Computed values

Formula  Space group  experimental value  Theory  Remark  Result
trigonal BaK₂S₂  P3̄m1  -  PBEsol  -  shear modulus (Hill average) 13.77 GPa; Young's modulus (Hill average) 35.49 GPa; elastic constant C11 49.06 GPa; elastic constant C12 20.88 GPa; elastic constant C13 20.68 GPa
triclinic CoCrO₄Pt₂  P1̄  -  PET-OMat-S (machine-learned potential)  -  shear modulus (Hill average) 93.67 GPa; Young's modulus (Hill average) 242.2 GPa; Poisson's ratio (Hill average) 0.293; longitudinal speed of sound in a polycrystal 5.501 km/s; transverse speed of sound in a polycrystal 2.976 km/s; elastic Debye temperature 443.4 K
trigonal Al₂NP  P3m1  -  PBE  -  shear modulus (Hill average) 56.76 GPa; Young's modulus (Hill average) 145.5 GPa; elastic constant C11 179.2 GPa; elastic constant C12 76.85 GPa; elastic constant C13 61.53 GPa; elastic constant C33 248.4 GPa
monoclinic PdPtSi₂  P2₁  -  PET-OMat-S (machine-learned potential)  -  shear modulus (Hill average) 64.75 GPa; Young's modulus (Hill average) 170.8 GPa; Poisson's ratio (Hill average) 0.319; longitudinal speed of sound in a polycrystal 5.000 km/s; transverse speed of sound in a polycrystal 2.576 km/s; elastic Debye temperature 346.5 K
PtTe2  Pa-3  -  PET-OMat-S (machine-learned potential)  -  shear modulus (Hill average) 18.56 GPa; Young's modulus (Hill average) 51.95 GPa; elastic constant C11 109.5 GPa; elastic constant C12 74.97 GPa; elastic constant C44 19.47 GPa; Poisson's ratio (Hill average) 0.400
tetragonal CaCoNiP₂  I4̄m2  -  MACE-MPA-0 (machine-learned potential)  -  shear modulus (Hill average) 66.91 GPa; Young's modulus (Hill average) 163.8 GPa; elastic constant C11 231.7 GPa; elastic constant C12 41.25 GPa; elastic constant C13 58.67 GPa; elastic constant C33 131.3 GPa
cubic Co₃Fe  Pm3̄m  -  PET-OMat-S (machine-learned potential)  -  shear modulus (Hill average) 76.09 GPa; Young's modulus (Hill average) 200.4 GPa; elastic constant C11 234.8 GPa; elastic constant C12 156.7 GPa; elastic constant C44 118.7 GPa; Poisson's ratio (Hill average) 0.317
orthorhombic PtSi  Pnma  -  PET-OMAD-S (machine-learned potential)  -  shear modulus (Hill average) 66.19 GPa; Young's modulus (Hill average) 177.8 GPa
wurtzite beryllium telluride  -  -  PBE  doubtful: the cell isn't fully relaxed  shear modulus (Hill average) 36.26 GPa; Young's modulus (Hill average) 98.84 GPa; elastic constant C11 167.9 GPa; elastic constant C12 101.3 GPa; elastic constant C13 81.62 GPa
monoclinic ordered Mg₀.₇₅Cd₀.₂₅O  C2/m  -  MACE-MPA-0 (machine-learned potential)  -  shear modulus (Hill average) 80.46 GPa; Young's modulus (Hill average) 202.1 GPa
ScBi2AlO6  P-6m2  -  LDA  -  shear modulus (Hill average) 51.93 GPa; Young's modulus (Hill average) 140.8 GPa; elastic constant C11 204.1 GPa; elastic constant C12 139.0 GPa; elastic constant C13 134.1 GPa
SnSiO4  P2  -  PBE  -  shear modulus (Hill average) 17.76 GPa; Young's modulus (Hill average) 43.05 GPa; Poisson's ratio (Hill average) 0.212; longitudinal speed of sound in a polycrystal 3.634 km/s; transverse speed of sound in a polycrystal 2.197 km/s
monoclinic C₂N₄Ta₅Ti  Cm  -  PET-OMat-S (machine-learned potential)  -  shear modulus (Hill average) 163.5 GPa; Young's modulus (Hill average) 411.7 GPa; Poisson's ratio (Hill average) 0.259; longitudinal speed of sound in a polycrystal 6.395 km/s; transverse speed of sound in a polycrystal 3.647 km/s; elastic Debye temperature 532.7 K
orthorhombic CuLiPt  Imma  -  SevenNet-0 (machine-learned potential)  -  shear modulus (Hill average) 39.03 GPa; Young's modulus (Hill average) 104.7 GPa; Poisson's ratio (Hill average) 0.342; longitudinal speed of sound in a polycrystal 4.117 km/s; transverse speed of sound in a polycrystal 2.020 km/s; elastic Debye temperature 271.7 K
MgSiO3  R3c  MgSiO3 (perovskite): shear modulus = 175 GPa (aggregate average, Brillouin spectroscopy); MgSiO3 (phase not stated): Young's modulus = 90 GPa (ceramic)  rigid-ion Morse (force field)  -  shear modulus (Hill average) 93.31 GPa; Young's modulus (Hill average) 243.6 GPa; elastic constant C11 423.4 GPa; elastic constant C12 174.9 GPa; elastic constant C13 97.73 GPa; elastic constant C33 323.8 GPa
tetragonal Ag₃Fe₂Ni₃  P4mm  -  EAM (force field)  doubtful: it relaxed to a cell whose proportions differ from the given one's by over 8%  shear modulus (Hill average) 39.85 GPa; Young's modulus (Hill average) 107.6 GPa; elastic constant C11 163.9 GPa; elastic constant C12 76.03 GPa; elastic constant C13 114.2 GPa; elastic constant C33 144.0 GPa